When Hf3In4 (P4/mbm) is calculated with r²SCAN, the unit cell dimension a is 10.21 Å, the c-axis lattice parameter is 3.113 Å, the theoretical density is 10.18 g/cc, the average distance from each atom to its closest neighbor is 3.049 Å and the average bond length from Hf to its 10 closest atoms is 3.094 Å.
We ran GGA-PBEsol on Mn2FeGe (F-43m) (remark: doubtful) and found that its unit cell dimension a is 5.633 Å, its theoretical density is 8.860 g/cc, its average distance from each atom to its closest neighbor is 2.439 Å and its shortest nearest-neighbor distance is 2.439 Å.
When the C_N defect (site 2 of 4) in Ga6AlN7 (I-4m2) (with 7.14% carbon) is calculated with r²SCAN, the unit cell dimension a is 3.164 Å, the c-axis lattice parameter is 31.70 Å, the average nearest-neighbor distance at the 4-coordinate dopant site is 1.975 Å and the ΔV/V (per-atom volumes) is 0.869 %.
We ran r²SCAN on the P_C defect (site 1 of 2) in ZrTi5C6 (C2/m) (1 of 18 replaced) and found that its unit cell dimension a is 5.444 Å, its lattice parameter b is 9.422 Å, its c-axis lattice parameter is 5.436 Å, its average nearest-neighbor distance at the 6-coordinate dopant site is 2.352 Å and its ΔV/V (per-atom volumes) is 2.737 %.
We ran r²SCAN on WMo5C3 (Cm) and found that its unit cell dimension a is 15.86 Å, its lattice parameter b is 3.054 Å and its c-axis lattice parameter is 4.641 Å.
When Ba2Mg4Sn3Sb (P-4m2) is calculated with r²SCAN, the unit cell dimension a is 4.981 Å and the c-axis lattice parameter is 11.88 Å.
We ran GGA-PBEsol on RuIr2Co (I-4m2) and found that its unit cell dimension a is 3.712 Å and its c-axis lattice parameter is 7.509 Å.
We ran r²SCAN on the P_O defect in CaO (P63/mmc) (1 of 16 replaced) and found that its unit cell dimension a is 4.049 Å, its c-axis lattice parameter is 4.831 Å, its average nearest-neighbor distance at the 5-coordinate dopant site is 2.601 Å and its ΔV/V (per-atom volumes) is 4.785 %.
When Sn3Ge2Si7 (P3m1) is calculated with r²SCAN, the unit cell dimension a is 4.075 Å and the c-axis lattice parameter is 20.02 Å.
We ran HSE on Sc2Ga3AlN6 (Cmmm) and found that its unit cell dimension a is 4.331 Å, its lattice parameter b is 12.80 Å, its c-axis lattice parameter is 4.319 Å, its theoretical density is 5.688 g/cc, its average distance from each atom to its closest neighbor is 2.089 Å and its shortest nearest-neighbor distance is 2.071 Å.
When K3AlO3 (C2/m) is calculated with r²SCAN, the unit cell dimension a is 6.973 Å, the lattice parameter b is 10.97 Å and the c-axis lattice parameter is 6.441 Å.
When a (100) surface slab of Hf3Al2 (thickness t ≈ 11 Å) is calculated with GGA-PBEsol, the unit cell dimension a is 6.859 Å, the lattice parameter b is 7.482 Å, the average distance from each atom to its closest neighbor is 2.748 Å and the distance between the outermost atomic planes is 10.18 Å.